DFT results

A surface Ga atom (bonded to 4 O, and to F of the adsorbate; 1.9 Å below the adsorbate-free surface's top heavy atom) beside reacted CF2 (split into CF (on Ga and O) and F (on Ga and Zn)) on bare amorphous InGaZnO4 (coverage 0.86 per nm²) was studied in r2SCAN ΔSCF on r2SCAN+rVV10 geometries (remark: its lab check passed, but had no case like this; one small patch, and a learned potential made the glass; its calibration, in a metal, may not carry over; other products may be lower), where its Ga 2p3/2 binding energy (referenced to the vacuum level of the adsorbate-free surface, calibrated to one measured line) equals 1123.76 eV.